DFT results

rhombohedral CsIBr$_2$ (cesium dibromoiodate(I)) (R$\bar{3}$m, #166) by PET-OMAD-S+D3(BJ) (machine-learned potential) (remark: without LO-TO splitting) → highest zone-center phonon 177 cm⁻¹
tetragonal LuInOSe$_2$ (P4/nmm, #129) by PBEsol → lowest optical phonon at the zone centre (negative if imaginary) 23.14 cm⁻¹
tetragonal MoPd$_4$ (I4/m, #87), biaxial ε$_∥$ = +3%, (001) plane by PBEsol → lowest optical phonon at the zone centre (negative if imaginary) 139.0 cm⁻¹
rhombohedral KNS$_3$ (R3m, #160) by HSE06 → formation energy 0.0 eV per atom
ferroelectric lithium metatantalate by PBEsol → lowest optical phonon at the zone centre (negative if imaginary) 138.5 cm⁻¹, mean lattice thermal conductivity at 300 K 6.111 W/(m K), lattice thermal conductivity across the c axis at 300 K 5.357 W/(m K), mean lattice thermal conductivity at 300 K with a single isotope of each element 6.122 W/(m K); vs experimental value: thermal conductivity 4.2 W/(m K) (single crystal), thermal conductivity 4.4 W/(m K) (trigonal)
Cd3Zn4Se7 (R3) by PBEsol → electron effective mass 0.07 electron masses
rhombohedral NiAuCu$_2$ (R3m, #160) by PBEsol → lowest optical phonon at the zone centre (negative if imaginary) 64.37 cm⁻¹
monoclinic ordered SrSiAs$_{0.5}$P$_{1.5}$ (C2, #5) by HLE16 → hole mass (harmonic mean over directions) 0.498 m_e